Simulation summary

orthorhombic PtSi [Pnma]
functional: DFT (LDA)
density of electronic states g(E) within roughly 0.4 eV on either side of the Fermi level: 0.235 states/eV per atom

CaN2 [I4/mmm]
functional: LAK
density of electronic states g(E) within roughly 0.4 eV on either side of the Fermi level: 0.456 states/eV per atom

Ag2CuSn [Pmm2]
functional: DFT (LDA)
density of electronic states g(E) within roughly 0.4 eV on either side of the Fermi level: 0.268 states/eV per atom

FeCo2Ni [P4/mmm], Al_Fe, with 12.5% aluminum
functional: DFT-PBEsol
density of electronic states g(E) within roughly 0.4 eV on either side of the Fermi level: 1.015 states/eV per atom
spin polarization P close to the Fermi level: -42.10 %
total spin magnetic moment of the cell: 46.3 μB
largest atomic spin magnetic moment: 2.572 μB